Calculations on Fe on In's site in ZnInGaO4 (space group R3m) (ordered model, charge +1, 4 unpaired electrons, no free-carrier scattering, 1e20 defects/cm³) with HSE06 (partly with r2SCAN force constants) + T-matrix and Boltzmann transport (remark: the same calculation in r2SCAN missed its lab check on dopants that give free carriers; leaves out scattering by the defect's spin or reorientation; the change in the bonds probably reaches beyond the atoms calculated; the real, disordered material conducts heat much less well) yield a mode-averaged phonon scattering rate at 0.5 THz due solely to defect-induced mass disorder of 0.0039 ns⁻¹, a mode-averaged phonon scattering rate at 1 THz due solely to defect-induced mass disorder of 0.060 ns⁻¹, a mode-averaged phonon scattering rate at 1.5 THz due solely to defect-induced mass disorder of 0.32 ns⁻¹, a mode-averaged phonon scattering rate at 2 THz due solely to defect-induced mass disorder of 0.75 ns⁻¹, a mode-averaged phonon scattering rate at 3 THz due solely to defect-induced mass disorder of 11 ns⁻¹ and a mode-averaged phonon scattering rate at 4 THz due solely to defect-induced mass disorder of 13 ns⁻¹. Calculations on C(Se) in ZnSe (charge -2, no free-carrier scattering, 1e20 defects/cm³) with HSE06 (partly with r2SCAN force constants) + T-matrix and Boltzmann transport (remark: the same calculation in r2SCAN missed its lab check on dopants that give free carriers) yield a mode-averaged phonon scattering rate at 0.5 THz due solely to defect-induced mass disorder of 0.018 ns⁻¹, a mode-averaged phonon scattering rate at 1 THz due solely to defect-induced mass disorder of 0.32 ns⁻¹, a mode-averaged phonon scattering rate at 1.5 THz due solely to defect-induced mass disorder of 1.8 ns⁻¹, a mode-averaged phonon scattering rate at 2 THz due solely to defect-induced mass disorder of 7.9 ns⁻¹ and a mode-averaged phonon scattering rate at 3 THz due solely to defect-induced mass disorder of 27 ns⁻¹.